DFT results

HSE06 run on CrAu5 in Cmmm, -2.25% biaxial strain in the (001) plane finished: volume = 17 Å³ per atom
PET-OMat-S (machine-learned potential) run on In4GaPAs4 in R3m finished: volume = 28 Å³ per atom
PBEsol run on Ti3Ta3Si4 in Amm2 finished: volume = 15 Å³ per atom
PBEsol run on Ba2ZnCu in P4/mmm finished: volume = 30 Å³ per atom
LDA run on Ti3GaB in Pm-3m finished: volume = 14 Å³ per atom
SOGGA run on Cd2Hg4STe5 in P3m1, +0.5% uniaxial strain along [1-100] finished: volume = 32 Å³ per atom
WC run on rock-salt MgSe in Fm-3m finished: volume = 20 Å³ per atom
HSE06 run on Mg4GaSn in P4/mmm finished: volume = 24 Å³ per atom